Calculated properties

## ordered In0.5Ga0.5N (space group No. 9), neutral Ga vacancy (V_Ga) (site 2 of 2), 32-atom cell
r²SCAN results
mean outward shift of the defect site's first shell of neighbours: 0.262 Å
largest shift of a host atom: 0.362 Å

## ordered Zr0.25Ti0.75Sb0.5P0.5 (space group No. 156), neutral Ti-on-Sb antisite defect (Ti_Sb) (next to 6 Ti), 32-atom cell, from the pure elements
r2SCAN+rVV10 results
remark: doubtful: it includes the strain energy of another functional's geometry
defect formation energy: 3.93 eV

## Pd12AgSn3 (space group P4/mmm), In substituting for Sn (site 1 of 2), 1 in 6
r²SCAN results
substitution energy: 0.04 eV

## Ni3Sc2Y(110) (space group No. 123), 4.5 Å film
HSE results
density of states within about 0.2 eV of the Fermi level: 0.587 states/eV per atom

## β′-MoO3, Ni on the Mo site (Ni_Mo) (site 1 of 2), 1 in 8
HSE results
remark: doubtful: it includes the strain energy of another functional's geometry
substitution energy: 9.52 eV

## VTiO4(100) (space group No. 51), 7.6 Å film
BEEF-vdW results
remark: doubtful: it includes the strain energy of another functional's geometry
surface energy: 0.52 J/m²

## ordered In0.875Ga0.125P0.625As0.375 (space group No. 156), neutral In vacancy (V_In) (site 2 of 7), 48-atom cell, from the pure elements
SevenNet-l3i5 (machine-learned potential) results
defect formation energy: 2.31 eV

## L12 TaRh3 (space group Pm-3m), Nb substituting for Rh, 1 in 24
GGA-PBEsol results
substitution energy: 0.98 eV

## Sc2HfGa (space group P4/mmm), (110) surface, 9.0 Å film
WC results
work function: 3.70 eV

## Pb3S2Se(010) (space group No. 11), 6.3 Å film
GGA-PBEsol results
ionization potential: 4.50 eV

## AgSn (space group No. 194)
HSE results
volume: 23.3 Å³ per atom

## Sn3Ca5H (space group No. 69)
r2SCAN+SOC results
density of states within about 0.4 eV of the Fermi level: 0.443 states/eV per atom